crystal, space group, system, method, result
Ni₃Si₂Y, "P6/mmm, hexagonal", -, r2SCAN, net spin moment 0.13 μB per atom
HgMg₂Se₃, "Cmc2₁, orthorhombic", temperature: 300, r2SCAN, lattice contribution to the c-axis thermal conductivity at 300 K from Boltzmann transport theory at the r2SCAN level 1.83 W m⁻¹ K⁻¹
Mg2GaSbO6, R3, -, HSE06, calculated band gap 4.46 eV
Ga₃SnSr₂, "Fmmm, orthorhombic", -, r2SCAN, hyperbolic bandwidth 0.00 eV; metric chroma (C*) 11; CIELAB lightness 76.9; CIE a* -4; CIE 1976 colour parameter b* 10; plasma energy (minimum over polarisation directions) 2.05 eV
CaMo2O4, Fd-3m, -, r2SCAN+U, mass per unit volume 5.15 g/cm^3; formation energy ΔEcp relative to the most competing phases 34 meV/atom
HgMg₃Se₄, "P4̄3m, cubic", "gap: HSE06, wavelength: 589, thickness: 500", r2SCAN+rVV10 with independent particles and HSE06's gap, polarization anisotropy of the absorption onset 0.00 eV; α at λ = 589 nm 0.00 per μm; theoretical maximum solar cell efficiency for a film 500 nm thick 15.1 %; ion-clamped dielectric constant within the independent-particle approximation (IPA) 5.29
Cs₂GeHgTe₄, "I4̄2m, tetragonal", -, r2SCAN, electronic dielectric constant 6.82
Cu2ZnSnTe2Se2, C2, temperature: 300, Boltzmann equation in the hybrid HSE06, "direction-averaged lattice thermal conductivity κ_lat at 300 K from the HSE06 phonon BTE 5.34 W m⁻¹ K⁻¹; lattice contribution to the thermal conductivity at 300 K, minimized over direction (Boltzmann equation, HSE06 hybrid functional) 4.92 W m⁻¹ K⁻¹; ratio of largest to smallest principal lattice thermal conductivity at 300 K from the phonon Boltzmann equation at the HSE06 level 1.15; mean ratio of phonon linewidth to phonon frequency at 300 K from the Boltzmann equation with HSE06 force constants 2.12 %; relative weight of the Wigner coherence term in κ_lat at 300 K (BTE with the HSE06 hybrid functional) 1.91 %"
InMg₂N, "Cmcm, orthorhombic", -, HSE06, net spin moment 0.00 μB per atom
IrLaSn, "P6̄2m, hexagonal", -, "r2SCAN, from the optical spectrum", free-carrier plasma energy 2.72 eV
Sc2Mg2Hf, I4/mmm, -, "r2SCAN, intrinsic part, bands filled at 300 K", collinear spin Hall conductivity from r2SCAN with spins parallel to the spin current 93 ħ/e S/cm; spin Hall conductivity σSH from the r2SCAN meta-GGA -62 ħ/e S/cm
Ba₈HgN₄, "R3̄m, rhombohedral", -, r2SCAN+rVV10, volume per atom 33.8 Å³/atom